Calculated properties

With r2SCAN, we obtain for calcium strontium titanium oxide (CaSrTi₂O₆) (space group P4/mmm) a theoretical minimum direct energy gap of 2.559 eV.
With SevenNet-l3i5 (machine-learned potential), we obtain for CHfNZr (space group R3m) ((0001) biaxial strain, ε = -1.5%) a cell volume per atom of 12 Å3/atom.
With PBE+D3(BJ), we obtain for niobium tungsten molybdenum selenide (NbWMo₂Se₈) (space group P3m1) (at 4 GPa) a cell volume per atom of 19 Å3/atom.
Calculations on B2 RuAl (space group Pm-3m) with PBE (remark: without LO-TO splitting) yield a highest phonon wavenumber at q = 0 (without LO–TO splitting) of 308 cm^-1.